We ran r²SCAN on Sb migration by the vacancy mechanism in ScAl (Pm-3m) (on Al's site, paired with a vacancy of Al) (remark: this method missed its lab check; the whole cell distorts, so it may depend on the cell's size; an upper bound) and found that its diffusion activation energy at constant vacancy concentration is 2.29 eV.
We ran r²SCAN+rVV10 on polar orthorhombic (Pca21) Hf0.5Zr0.5O2 with Sr on 3.12% of the cation sites and compensating vacancies on 1.56% of the O sites (clamped to the polar phase's (001) plane at 0% biaxial strain, in its own lowest orientation, one quasi-random Zr16Hf15SrO63 cell) (remark: not checked against measurements) and found that its total energy difference with respect to the Pca2_1 ferroelectric film is 0.0 meV per formula unit.
We ran GGA-PBEsol on rutile TiO2 with 4 interstitial H and 1 Ti vacancy in 16 formula units (most stable of the configurations tested, unstressed P1 structure, axes as in ideal rutile with a ≤ b) (remark: not checked against measurements; the rutile cell can't hold a distortion that may lower it) and found that its cell parameter a is 4.610 angstrom, its cell parameter along the b axis is 4.620 angstrom, its c-axis length is 2.940 angstrom, its formula unit volume Vfu is 31.31 Å³ and its largest deviation of α, β or γ from 90° is 0.5 °.
When a calcium-on-hafnium substitution in HfZrO₄ (HZO) (Cmmm, #65) is calculated with r²SCAN, the dNN(Ca–O) at q = -1 is 2.22 angstrom, the Ca displacement from the ideal lattice site, charge state -1 is 0.08 angstrom, the dNN(Ca–O) at q = -2 is 2.23 angstrom and the Ca displacement from the ideal lattice site, charge state -2 is 0.01 angstrom.
We ran ωB97M-V/SMD//B3LYP-D4 with no outer waters on the aqueous conversion of [Ce(H2PO2)(H2O)7]²⁺ (dodecahedral, doublet, ligand bound by 1 O) to [Ce(H2PO2)(H2O)8]²⁺ (capped square antiprismatic, doublet, ligand bound by 1 O) (balanced by liquid water; ligand, in any protonation state: hypophosphite) (remark: not checked against measurements) and found that its standard-state Gibbs free energy change (25 °C) is -0.2 kJ/mol.
When substitutional N on the O site at the 180° domain wall lying in the (21-30) plane of wurtzite ZnO (IDB* inversion domain boundary, kinks every 2½ unit cells, wall step by motion of these kinks, defect charge -1, 1 defect per 89 Å² of wall) is calculated with HSE06 on r²SCAN+rVV10 geometries (remark: not checked against measurements), the domain-wall motion barrier without the defect, for the same wall area is 0.486 eV.
We ran r²SCAN on an In atom (bonded to 5 O; 3.40 Å from the defect) at an O vacancy (charge +2; the missing O was bonded to 2 In and 2 Zn; nearest metals Zn at 2.1 Å, Zn at 2.3 Å, In at 2.4 Å, In at 2.4 Å and Zn at 2.8 Å) in amorphous oxide of In and Zn in the atomic ratio 1:2 (remark: such values missed their lab check, which had only other elements; a learned potential made the glass; includes a lasting rearrangement of the glass) and found that its ¹¹⁵In NMR quadrupolar coupling parameter C_Q is 139 MHz and its electric field gradient asymmetry parameter is 0.83.
We ran ωB97M-V//r²SCAN+rVV10 with a CCSD(T) cluster correction on the reaction O-V(NMe2)3* → O-VH(NMe2)2* + MeN=CH2 (β-hydride elimination; following O-H* + V(NMe2)4 → O-V(NMe2)3* + HNMe2; the grafted V is bonded to one O of the surface) on α-cristobalite SiO₂(101) with single silanols (one OH per surface Si) at 4.9 per nm² (A = 1.63 nm² per surface cell) (remark: not checked against measurements; the reference surface isn't in its lowest form) and found that its energy of desorption of the gaseous product is 1.01 eV.
We ran HSE06 ΔSCF on r²SCAN+rVV10 geometries on a C atom (in C6H16HfN2; bonded to 3 H and N; C-N 1.45 Å) of the adsorbed product of the step O-H* + O-Hf(NEtMe)3* → (O)2Hf(NEtMe)2* + HNEtMe (earlier: Hf(NEtMe)4 binds at O-H and loses NEtMe as HNEtMe) on surface-hydroxylated m-HfO₂(-111) (2.3 OH_t and 2.3 OH_br per nm²) (areal coverage of 0.76 per square nanometer) (remark: not checked against measurements; the product may have lower forms) and found that its C 1s core-level shift (CLS) vs. C bonded to 3 H and N in gas-phase TEMAH, averaged over 4 such atoms is -0.19 eV.
We ran RPBE//rev-vdW-DF2 on SiCl₄(ad) → SiCl₃(ad) + Cl(ad) on Ni/Si-terminated NiSi(111) precovered with 7.8 × 10¹⁴ Ni atoms/cm² (in-plane cell area 1.16 nm²) (remark: DFT didn't follow the whole path; the reactant is unbound in this method, so this means little) and found that its forward activation barrier from the adsorbed reactant is 0.19 eV.
We ran LDA on r²SCAN+rVV10 geometries on the Pd(001)/wz-Al₀.₆₇Sc₀.₃₃N(0001)/Pd(001) heterostructure under short-circuit conditions (thickness 8 cation planes, cation-ordered alloy (zigzag chains of the less abundant cation), fcc-Pd strained in plane to the ferroelectric, atomically sharp interfaces, monodomain) (remark: the same calculation in r2SCAN+rVV10 missed its lab check; the electrode is strained by up to 6.7%; an electrode reconstructed; includes any change in the interface's bonding) and found that its ΔφBn on switching P from pointing toward the electrode to pointing away from it is 0.51 eV.
We ran r²SCAN on HSE06 geometries on a gallium-on-aluminum substitution neighboring a calcium-on-aluminum substitution in wurtzite aluminum nitride (charge 0, spin 1/2, about C1 symmetry, nucleus: Ga with 4 N at 1.91 to 1.95 Å, part of the defect, 1.95 Å from the atom with the most spin) (remark: the isotropic part lacks core polarization; in a test radical the isotropic part was over 25% off the all-electron value) and found that its Fermi contact term for ⁶⁹Ga is -91.0 MHz and its ⁶⁹Ga anisotropic hyperfine parameter b (A∥ = a + 2b) is 2.29 MHz.
We ran ωB97M-V/SMD//B3LYP-D4 on the reaction of HCl with Zn(OH)(H₂O)₂–SH (model compound for ZnS) that cleaves the Zn–S linkage in aqueous solution (with 3 extra waters treated explicitly, 1 mol L⁻¹ preassembled etchant, metal first coordinates the incoming group) (remark: this method missed its lab check; the change with temperature is unreliable; the metal has fewer neighbors than in many solids, so may react far more easily than its film; the metal may hold too few waters; ωB97M-V's barriers on metals are below measured ones) and found that its overall free-energy barrier ΔG‡ (80 °C, largest climb from the reactants or any earlier minimum) is 62.1 kJ/mol and its lg(k/s⁻¹) per bond from Eyring theory at 80 °C and c(preassociated etchant) = 1 mol/L is 3.7.
When interstitial molybdenum in indium aluminum phosphide InAl₃P₄ (P-43m, #215) (ordered compound, μi set to the pure elements) is calculated with rev-vdW-DF2 with HSE06 band edges (remark: a lower state may be missing; not checked against measurements), the E_form (EF at midgap) is 3.18 eV and the q minimizing the formation energy E_f(q) at EF = Eg/2 above the VBM is 0.00 e.
We ran r²SCAN on a Ga atom (with a share of the trapped electrons; neighbours O at 1.86, 1.87 and 1.94 Å; nearest metal Ga at 2.47 Å; 3.95 Å from the defect) at interstitial H (charge -1; as a hydroxyl; nearest metals Zn at 2.4 Å, In at 2.6 Å, Ga at 2.6 Å, Ga at 2.6 Å and Zn at 2.7 Å) in amorphous mixed oxide of indium, gallium and zinc in the atomic proportions 1:3:6 (remark: such values missed their lab check; a learned potential made the glass; metals trap two of the electrons, and in HSE06 such forms are almost never as stable as charge +1) and found that its ⁷¹Ga QCC (C_Q) is -15.8 MHz and its electric field gradient asymmetry parameter is 0.54.
When one impact of a neutral 5 eV Cl atom on bare amorphous InGaZnO₄ (incidence along the normal, b = 1.69 Å to O at the top and b = 0.10 Å to In at depth 1.2 Å below the top, aimed 0.1 Å from the highest In atom, slab at 0 K, depths referenced to the host's highest atom, positive below, negative above) is calculated with r²SCAN molecular dynamics (remark: one trajectory, not a mean; a learned potential made the glass), the distance from the projectile to the nearest atom at 91.3 fs is 3.28 angstrom, the distance from the projectile to the nearest atom at 130.3 fs is 3.47 angstrom and the distance from the projectile to the nearest atom at 171.7 fs is 3.51 angstrom.
When S on Si's site next to interstitial Ni in diamond cubic Si (Fd-3m) (charge +1, spin 1/2, about C1 symmetry, nucleus: Ni with 1 S at 2.22 Å and 5 Si at 2.28 to 2.57 Å, part of the defect and with the most spin) is calculated with DD-PBE0 on HSE06 geometries (remark: transition-metal guests' couplings missed their lab check; much of the isotropic part may be the PAW potential's error; the orbital term is left out, and may be large), the A_iso(⁶¹Ni) is -134 MHz.
When an O atom (bonded to 3 In at 2.04 to 2.16 Å) in amorphous oxide of In and Ga in the atomic ratio 1:1 (quenched sample no. 6, free of defects) is calculated with r²SCAN (remark: such values missed their lab check; a learned potential made the glass), the C_Q (e²qQ/h) of ¹⁷O is 5.19 MHz and the electric field gradient asymmetry parameter is 0.69.
We ran r²SCAN+rVV10 on a single Ir adatom on Au(111) (remark: this method missed its lab check on metal adatoms; functionals disagree on its spin) and found that its adatom adsorption energy, E_ads = E(slab+atom) − E(slab) − E(atom) is -3.656 eV.
When a tantalum-on-zirconium substitution neighboring a nitrogen-on-oxygen substitution in monoclinic zirconium dioxide (P2₁/c, #14) (lowest-energy configuration for each charge state) is calculated with HSE (remark: the pair may not be bound; the supercell may bias an open shell's anisotropy; its two charges lie on unlike sites or axes; not checked against measurements), the ε(+3/0) − E_VBM at ΔV/V = -1.5% (hydrostatic) is 1.571 eV, the ε(+3/0) − E_VBM at ΔV/V = +1.5% (hydrostatic) is 1.616 eV, the defect level E(+3/0) − Ev, (001) biaxial strain of -2% is 1.655 eV, the defect level E(+3/0) − Ev, (001) biaxial strain of +2% is 1.612 eV, the ε(+3/0) − E_VBM under [100] uniaxial stress at -1% strain is 1.598 eV and the ε(+3/0) − E_VBM under [100] uniaxial stress at +1% strain is 1.580 eV.
We ran RPBE//rev-vdW-DF2 on the reaction NiCp(NO)* → Ni(NO)* + (Cp)* on Ni-terminated δ-Ni2Si(100) (axes b < a < c) precovered with 2.9 N(CH3)2 per nm² (in-plane cell area 1.05 nm²) (remark: the barrier may be too high, as the path starts above the reactants' lowest state; the layer rearranges into a higher form than its reference, and a lower one may exist; a lower path, on which other bonds change too, may exist) and found that its ETS relative to the gas-phase reactant is 1.41 eV and its transition-state destabilisation relative to the clean surface, both energies referenced to the gas (positive = less stable) is 1.75 eV.
When diffusion of subsurface H toward the Si/Ti-terminated TiSi(210) surface (axes b < c < a, 1.0 H atoms/nm², from its most stable site 2.15 to 4.3 Å deep to that up to 2.15 Å deep, no tunneling) is calculated with r²SCAN+rVV10 + harmonic transition-state theory on rescaled rev-vdW-DF2 geometries and vibrations (remark: not checked against measurements), the log₁₀[k(200 °C)/s⁻¹] is 5.6, the log₁₀[k(300 °C)/s⁻¹] is 6.9 and the log₁₀[k(400 °C)/s⁻¹] is 7.9.
We ran r²SCAN on HSE06 geometries on F on O's site next to N on O's site in θ-Al2O3 (C2/m) (charge +1, spin 1/2, on the O site with 3 Al at a mean 1.83 Å and the O site with 3 Al at a mean 1.79 Å, about C1 symmetry, nucleus: O with 3 Al at 1.76 to 1.90 Å, 2.62 Å from the atom with the most spin) and found that its ¹⁷O quadrupolar coupling constant CQ is 2.74 MHz and its N↑ − N↓ in the atom's Voronoi cell is 0.063 electrons.
We ran RPBE//rev-vdW-DF2 on OH adlayer on Al-terminated D0_23 ZrAl₃(110) (in-plane cell area 1.47 nm²) (remark: not checked against measurements; the surface itself rearranges) and found that its mean reaction energy per adsorbate for forming the adlayer from H₂O(g) and H₂(g), at 10.2 nm⁻² is -1.08 eV, its mean reaction energy per adsorbate for forming the adlayer from H₂O(g) and H₂(g), at 12.2 nm⁻² is -1.05 eV, its mean reaction energy per adsorbate for forming the adlayer from H₂O(g) and H₂(g), at 14.3 nm⁻² is -1.01 eV and its mean reaction energy per adsorbate for forming the adlayer from H₂O(g) and H₂(g), at 16.3 nm⁻² is -0.97 eV.